Simulation summary

When fluorite-type cobalt disilicide is calculated with r2SCAN, the density of states within about 0.2 eV of the Fermi level is 0.324 states/eV per atom and the mean Fermi velocity is 7.837 10⁵ m/s. We ran PBEsol on ordered VSe0.5S0.5 (C2/m) (uniaxial strain ε = -2.25% along [010]) and found that its longest distance from V to its first shell of neighbours is 2.747 Å and its mean transverse strain is 0.568 %.